Computed values

DFT (PBEsol) gives RuSi (P2$_1$3, #198) (constrained to the CoSi lattice) a computed bandgap energy of 0.21 eV.
DFT (PBEsol) gives ScAlN2 (C2/m) (-3% uniaxial strain along [001]) a computed bandgap energy of 0.49 eV.
HSEsol gives Y$_4$Se$_3$ (R$\bar{3}$m, #166) a computed bandgap energy of 0.00 eV.
revPBE gives Li$_2$ClBr (R$\bar{3}$m, #166) a computed bandgap energy of 5.57 eV.
HSE06 hybrid DFT gives Cd2HgS2Se (P3m1) a computed bandgap energy of 1.04 eV.
vdW-DF-C09 predicts that CdMn$_3$Te$_4$ (P$\bar{3}$m1, #164) (FM) has a computed bandgap energy of 0.00 eV.
WC predicts that a two-dimensional crystal of WSSe (biaxial in-plane strain ε = +2%) has a computed bandgap energy of 1.28 eV.
PBE0 predicts that orthorhombic perovskite RbNbO$_3$ (+2.4% strain applied along the [001] axis) has a computed bandgap energy of 4.48 eV.